Compound; Symmetry; Case; Functional; Result
IrPdSe₄; P2/m, No. 10; 193Ir Mössbauer spectrum; r²SCAN+rVV10; "electric quadrupole splitting at the iridium nucleus 1.70 mm/s; electric field gradient Vzz at Ir 11.0 ×10²¹ V/m²; iridium electric field gradient (EFG) asymmetry parameter 0.17"
Sr2IrN2; I4/mmm; 193Ir Mössbauer spectrum; r²SCAN; "electric quadrupole splitting at the iridium nucleus -11.26 mm/s; electric field gradient Vzz at Ir -73.0 ×10²¹ V/m²; iridium electric field gradient (EFG) asymmetry parameter 0.00"
Au₂Pd₆Ni; C2/m, No. 12; 197Au Mössbauer spectrum; r²SCAN; "electric quadrupole splitting at the gold nucleus 0.17 mm/s; electric field gradient Vzz at Au 1.51 ×10²¹ V/m²; gold electric field gradient (EFG) asymmetry parameter 0.57"
Sr3LuIrO6; R-3c; 193Ir Mössbauer spectrum; r²SCAN; "electric quadrupole splitting at the iridium nucleus 0.66 mm/s; electric field gradient Vzz at Ir 4.31 ×10²¹ V/m²; iridium electric field gradient (EFG) asymmetry parameter 0.00"
Ir₃EuGe₇; R3̄c, No. 167; 193Ir Mössbauer spectrum; r²SCAN; "electric quadrupole splitting at the iridium nucleus 1.40 mm/s; electric field gradient Vzz at Ir 8.36 ×10²¹ V/m²; iridium electric field gradient (EFG) asymmetry parameter 0.72"
AuPd₆Fe₃; P2₁/m, No. 11; 197Au Mössbauer spectrum; r²SCAN; "electric quadrupole splitting at the gold nucleus 0.55 mm/s; electric field gradient Vzz at Au 5.21 ×10²¹ V/m²; gold electric field gradient (EFG) asymmetry parameter 0.03"
In₃Ir₂Zr₃; P6̄2m, No. 189; 193Ir Mössbauer spectrum; r²SCAN; "electric quadrupole splitting at the iridium nucleus 4.05 mm/s; electric field gradient Vzz at Ir 26.3 ×10²¹ V/m²; iridium electric field gradient (EFG) asymmetry parameter 0.00"
SnGaPdIrSr; P4/nmm, No. 129; 193Ir Mössbauer spectrum; r²SCAN; "electric quadrupole splitting at the iridium nucleus 0.73 mm/s; electric field gradient Vzz at Ir 4.71 ×10²¹ V/m²; iridium electric field gradient (EFG) asymmetry parameter 0.00"
In₉Ir₄La₁₁; Cmmm, No. 65; 193Ir Mössbauer spectrum; r²SCAN; "electric quadrupole splitting at the iridium nucleus 6.12 mm/s; electric field gradient Vzz at Ir 37.9 ×10²¹ V/m²; iridium electric field gradient (EFG) asymmetry parameter 0.54"
Zn₃AuIrRhZr₃; P6̄, No. 174; 197Au Mössbauer spectrum; r²SCAN; "electric quadrupole splitting at the gold nucleus 2.40 mm/s; electric field gradient Vzz at Au 22.6 ×10²¹ V/m²; gold electric field gradient (EFG) asymmetry parameter 0.00"
Ir₂NbHfLa; I4̄m2, No. 119; 193Ir Mössbauer spectrum; r²SCAN; "electric quadrupole splitting at the iridium nucleus -3.65 mm/s; electric field gradient Vzz at Ir -23.4 ×10²¹ V/m²; iridium electric field gradient (EFG) asymmetry parameter 0.24"
RbAu(SO4)2; P-1; 197Au Mössbauer spectrum; r²SCAN; "electric quadrupole splitting at the gold nucleus 0.84 mm/s; electric field gradient Vzz at Au 7.70 ×10²¹ V/m²; gold electric field gradient (EFG) asymmetry parameter 0.38"